Calculated properties

A-type La2O3, oxygen monovacancy (VO), O site with 6 La ligands, mean bond length 2.73 Å, net spin moment 0 μB when the charge is +2 and 1 μB when it is +1, metastable geometry at charge +2; HSE06 (remark: such barriers missed their lab check, and real ones can be far lower); Marcus electron-capture barrier, q = +2 0.41 eV
gas-phase dissociative electron attachment e⁻ + SnCl2(py) → SnCl(py)⁻ + Cl, py: pyridine; B2GP-PLYP-D3(BJ)//ωB97X-D3(BJ) (remark: not checked against measurements; a ground state's spin is unsure); minimum energy thermochemically required for the reaction at 0 K 3.33 eV
*Al(CH3)2F → *Al(CH3)2 + *F on Al3Ti(110) (Al-terminated); optB88-vdW//rev-vdW-DF2 (remark: the same calculation in rev-vdW-DF2 missed its lab check; further bonds break past the saddle); barrier height from the adsorbed reactant to the transition state 0.63 eV; E_TS relative to the gas-phase reactant -0.69 eV
the gas-phase dissociative ionization e⁻ + SiMe(NMe2)3 → SiMe(NMe2)2 + NMe2⁺ + 2 e⁻; ωB97M-V//ωB97X-D3(BJ) (remark: not checked against measurements; a ground state's spin is unsure; the ion is taken intact, though it has a lower isomer); minimum energy thermochemically required for the reaction at 0 K 13.10 eV